Q: What does DFT (r2SCAN) give for Mg2SnSe4 (space group Fd-3m, no. 227) ((001) plane strained biaxially by +0.8%)?
A: The atomic volume is 25 A^3/atom.

Task: estimate the PET-MAD-S 1.6 (machine-learned potential) result for CaYPd2Sn2 (space group P-3m1, no. 164).
Answer: atomic volume 23 A^3/atom

Task: estimate the DFT (r2SCAN) result for Al6MoO12 (space group R-3, no. 148).
Answer: a 8.590 angstrom, cell parameter along the c axis 8.039 angstrom, ρ_calc 4.362 g/cm³ and mean nearest-neighbour distance 1.863 angstrom

Task: estimate the DFT (PBEsol) result for Co6AlGa (space group P4/mmm).
Answer: a 3.618 angstrom, cell parameter along the c axis 6.686 angstrom, ρ_calc 8.543 g/cm³, mean nearest-neighbour distance 2.463 angstrom, shortest center-to-vertex distance in the Ga coordination polyhedron 2.463 angstrom and maximum first-shell Ga–neighbour separation r_max 2.558 angstrom

Q: What does PET-MAD-S 1.6 (machine-learned potential) give for Al5Ga3Sb4As4 (space group Cm, no. 8)?
A: The θD^el is 298.1 K.

Task: estimate the DFT-LDA result for Zn3GaFeO6 (space group R3m).
Answer: D(E) averaged from about 0.4 eV below to about 0.4 eV above EF 0.216 states/eV per atom, spin polarisation near the Fermi level -66.94 % and maximum local spin moment 2.098 μB

Q: What does DFT-LDA give for ZnGa3 (space group Cmmm, no. 65)?
A: The D(E) averaged from about 0.2 eV below to about 0.2 eV above EF is 0.330 states/eV per atom and the avg. Fermi velocity vF is 12.81 10⁵ m/s.

Task: estimate the DFT (PBEsol) result for Zn3N2 (space group R-3c) (remark: without LO-TO splitting).
Answer: ω_max(Γ) 531 cm-1

Q: What does PET-OMat-S (machine-learned potential) give for TiCoBi (space group F-43m)?
A: The bulk modulus B0 is 126 GPa.

Q: What does PET-OMat-S (machine-learned potential) give for ordered MnSi0.5Ge0.5 (space group P21, no. 4) ((001) plane strained biaxially by -1.6%)?
A: The atomic volume is 12 A^3/atom.

Q: What does DFT (r2SCAN) give for Nb3ZnIn2 (space group P4/mmm, no. 123)?
A: The atomic volume is 18 A^3/atom.

Q: What does DFT (PBEsol) give for Ti4Zr4CN (space group C2/m, no. 12)?
A: The lowest zone-center optical phonon frequency (negative if imaginary) is 31.31 cm-1.